DFT results

At the DFT-r2SCAN level, orthorhombic Pt3Ge2 (Pnma) shows a formation energy from the elements of -0.29 eV/atom.
At the DFT-r2SCAN level, cubic Co2N (Pn-3m) shows a formation energy from the elements of 0.31 eV/atom.
According to DFT-r2SCAN, SrCuZnF7 (P21) has a formation energy from the elements of -2.73 eV/atom.
According to r2SCAN+rVV10, Rh2O3(II) (nonmagnetic calculation) has a formation energy from the elements of -0.94 eV/atom. Experiment gives Rh2O3 (phase not stated) a formation enthalpy of -91.5 kcal/mol (298 K).
According to DFT-r2SCAN, orthorhombic Nb4Si3 (Pnma) has a formation energy from the elements of -0.66 eV/atom.
According to DFT-r2SCAN, triclinic B3NO6 (P1) has a formation energy from the elements of -1.88 eV/atom.
According to DFT-r2SCAN, orthorhombic Sr2Zn2TiN4 (Pbcn) has a formation energy from the elements of -0.88 eV/atom.
According to DFT-PBEsol, NaLi5Ba3Fe3Al3As8P (Pmmn) has a formation energy from the elements of -0.69 eV/atom.
At the DFT-r2SCAN level, monoclinic Ti3CrC (C2) shows a formation energy from the elements of -0.39 eV/atom.
At the r2SCANh level, Hf2Sn4Nb2O13 (P1) shows a formation energy from the elements of -2.55 eV/atom.
At the r2SCAN+rVV10 level, Zn2OSe (P21/c) shows a formation energy from the elements of -1.18 eV/atom.
At the r2SCAN+rVV10 level, La2LuB3N6 (P-1) shows a formation energy from the elements of -1.62 eV/atom.